{"formula": "yttrium tin nitride Y5Sn3N8", "sg": "R-3m, No. 166", "xc": "PET-MAD-S 1.6 (machine-learned potential)", "remark": "without LO-TO splitting", "top zone-centre optical mode [cm⁻¹]": 568}
{"formula": "rubidium magnesium zinc sulfide Rb2MgZn2S4", "sg": "C2/m, No. 12", "xc": "GGA-PBEsol", "remark": "without LO-TO splitting", "top zone-centre optical mode [cm⁻¹]": 336}